Sr4CuZnW2O12 (#83); r²SCAN+U; nearest neighbours (W–O) 1.91 Å; nearest neighbours (Cu–O) 2.01 Å; nearest neighbours (Zn–O) 2.03 Å; nearest neighbours (Sr–O) 2.59 Å
Sr2Pd2Ga (#43); r2SCAN; nearest neighbours (Pd–Ga) 2.55 Å; nearest neighbours (Sr–Pd) 3.16 Å
NbPtGa (#187); r2SCAN; nearest neighbours (Pt–Ga) 2.53 Å; nearest neighbours (Nb–Nb) 2.84 Å
GaPCl (#166); r²SCAN+rVV10; nearest neighbours (Ga–Cl) 2.12 Å; nearest neighbours (P–P) 2.20 Å
C16H16FNO3 (#4); r²SCAN+rVV10; nearest neighbours (C–H) 1.08 Å; nearest neighbours (C–N) 1.28 Å; nearest neighbours (C–O) 1.35 Å; nearest neighbours (C–F) 1.36 Å; nearest neighbours (C–C) 1.38 Å
FeCoPt (#107); r2SCAN; nearest neighbours (Fe–Co) 2.41 Å; nearest neighbours (Fe–Pt) 2.63 Å
K2NpW3O12 (#166); r2SCAN; nearest neighbours (W–O) 1.89 Å; nearest neighbours (Np–O) 2.22 Å; nearest neighbours (K–O) 2.78 Å
NaPt5Ge2 (#71); r2SCAN; nearest neighbours (Pt–Ge) 2.40 Å; nearest neighbours (Na–Ge) 3.10 Å
Nd3InS6 (#58); r2SCAN; nearest neighbours (In–S) 2.46 Å; nearest neighbours (Nd–S) 2.82 Å
RaPrCuS3 (#63); r²SCAN+rVV10; nearest neighbours (Cu–S) 2.34 Å; nearest neighbours (Pr–S) 2.80 Å; nearest neighbours (Ra–S) 3.22 Å
Ti3InBi5 (#191); r²SCAN+rVV10; nearest neighbours (Ti–Bi) 2.86 Å; nearest neighbours (Ti–Ti) 2.86 Å; nearest neighbours (In–Bi) 3.85 Å
ScZr3Nb (#2); r2SCAN; nearest neighbours (Nb–Nb) 2.65 Å; nearest neighbours (Zr–Nb) 2.88 Å; nearest neighbours (Sc–Nb) 3.01 Å; nearest neighbours (Zr–Zr) 3.04 Å
C11H11IN4O (#2); r²SCAN+rVV10; nearest neighbours (H–I) 2.65 Å
Y2Pd3Zn (#194); r2SCAN; nearest neighbours (Pd–Zn) 2.63 Å; nearest neighbours (Y–Pd) 2.99 Å
Y6Pd5Ga (#65); r2SCAN; nearest neighbours (Y–Pd) 2.95 Å; nearest neighbours (Y–Ga) 3.06 Å
C12H16NiO2S8 (P-1); r²SCAN+rVV10; nearest neighbours (H–C) 1.09 Å; nearest neighbours (C–C) 1.39 Å; nearest neighbours (C–O) 1.41 Å; nearest neighbours (C–S) 1.70 Å; nearest neighbours (Ni–S) 2.12 Å